DFT results

According to PBE+D3(BJ), W₂Se [P4/nmm] has a density of 14.36 g/cm³, a mean distance to the nearest neighbour of 2.659 Å, a lattice constant a of 3.159 Å, a lattice constant c of 10.36 Å and a mean distance from the W site to its first shell of neighbours of 2.892 Å. At the DFT (PBEsol) level, Fe₂CoPd [P-6m2] shows a density of 9.533 g/cm³, a mean distance to the nearest neighbour of 2.493 Å, a lattice constant a of 2.596 Å, a lattice constant c of 8.270 Å and a mean distance from the Pd site to its 12 nearest neighbours of 2.623 Å.